First-principles data

rev-vdW-DF2 run on α-cristobalite SiO2(101) with 4.9 single silanols per nm², band of the O-H stretch of hydrogen-bonded OH bonded to Si (one mode per cell) at the reacting site after the step O-Hf(OMe)3* → O-HfH(OMe)2* + H2C=O (earlier: Hf(OMe)4 monomer binds at O-H and loses OMe as MeOH), 1.6 nm² cell (remark: the product may have lower forms) finished: average length of the bonds undergoing the stretching vibration = 1.000 Å